First-principles data

We ran PET-OMat-S (machine-learned potential) on monoclinic Pb4Sn4Se3Te5 (space group Cm, no. 8) and found that its B0 is 30 GPa.

When orthorhombic V3W3Cr2 (space group Immm, no. 71) is calculated with PET-OMat-S (machine-learned potential), the B0 is 238 GPa.

When cubic Cs2AgRhF6 (space group Fm-3m, no. 225) is calculated with SevenNet-l3i5 (machine-learned potential), the B0 is 39 GPa.

When orthorhombic RuPd2Pt6 (space group Immm, no. 71) is calculated with PET-OMat-S (machine-learned potential), the B0 is 221 GPa.

We ran MACE-MPA-0 (machine-learned potential) on Cd2ZnSeTe2 (space group Cm) and found that its B0 is 40 GPa.

We ran PET-OMat-S (machine-learned potential) on tetragonal Pd20Ag3Au (space group I4/mmm, no. 139) and found that its B0 is 149 GPa.

We ran PET-OMat-S (machine-learned potential) on orthorhombic Zr2TiPt4Si4 (space group Immm, no. 71) and found that its B0 is 179 GPa.

We ran r2SCAN on orthorhombic HfSi2C3 (space group Imm2, no. 44) and found that its B0 is 194 GPa.

We ran MACE-MPA-0 (machine-learned potential) on tetragonal SrAuP (space group I4_1md, no. 109) and found that its B0 is 62 GPa.

When trigonal PdNiSn2 (space group P-3m1, no. 164) is calculated with PBEsol, the B0 is 125 GPa.

We ran r2SCAN on Sc3PdSn2 (space group P4/mmm) and found that its B0 is 85 GPa.

When orthorhombic ScAgTiSe4 (space group Imma, no. 74) is calculated with PET-OMAD-S (machine-learned potential), the B0 is 67 GPa.

When Zr2InAl (space group I4/mmm) is calculated with PBEsol, the B0 is 108 GPa.

When K2PtCl6-type rubidium hexachlorotitanate is calculated with PET-OMat-S+D3(BJ) (machine-learned potential), the B0 is 15 GPa.

When SrMgAuAg (space group R3m) is calculated with PET-OMAD-S (machine-learned potential), the B0 is 41 GPa.

We ran PBEsol on tetragonal Li2CdSiSe4 (space group I-42m, no. 121) and found that its B0 is 38 GPa.

When CaY2As2 (space group P4/mbm) is calculated with PET-OMAD-S (machine-learned potential), the B0 is 70 GPa.

We ran PBEsol on tetragonal Al2CS (space group I-42d, no. 122) and found that its B0 is 117 GPa.

We ran SevenNet-l3i5 (machine-learned potential) on orthorhombic Mn2Co2Ni2Au2N (space group Fmmm, no. 69) and found that its B0 is 112 GPa.

We ran MACE-MPA-0+D3(BJ) (machine-learned potential) on HfZr2TiSi4O16 (space group P-4m2) and found that its B0 is 214 GPa.

We ran PBEsol on trigonal SrRhO6At (space group P312, no. 149) and found that its B0 is 94 GPa.

We ran PET-OMat-S (machine-learned potential) on tetragonal FeNi4Pt4 (space group I4/mmm, no. 139) and found that its B0 is 197 GPa.

We ran PBEsol on tetragonal LaPbO (space group P4/nmm, no. 129) and found that its B0 is 62 GPa.

When orthorhombic Mg2ZnSi (space group Amm2, no. 38) is calculated with PET-OMAD-S (machine-learned potential), the B0 is 56 GPa.

When monoclinic Co2Pt3Ni4 (space group C2/m, no. 12) is calculated with PBEsol, the B0 is 247 GPa.

When orthorhombic Rb8Na4BiAs3 (space group Imm2, no. 44) is calculated with MACE-MPA-0 (machine-learned potential), the B0 is 10 GPa.

We ran MACE-MPA-0 (machine-learned potential) on trigonal Nb2W2Mo3C7 (space group P3m1, no. 156) and found that its B0 is 385 GPa.

When cubic Ba3Ta4O12 (space group Im-3m, no. 229) is calculated with HSE06, the B0 is 207 GPa.

We ran PBEsol on MgHf4Zn (space group P4/mmm) and found that its B0 is 88 GPa.

We ran PBEsol on hexagonal AuZn5 (space group P-62m, no. 189) and found that its B0 is 113 GPa.

We ran EAM (force field) on Mg4Zr5 (space group I4/mmm) and found that its B0 is 103 GPa.

When hexagonal CaMgAl (space group P-62m, no. 189) is calculated with MACE-MPA-0 (machine-learned potential) (remark: doubtful: it relaxed to a cell whose proportions differ from the given one's by over 8%), the B0 is 35 GPa.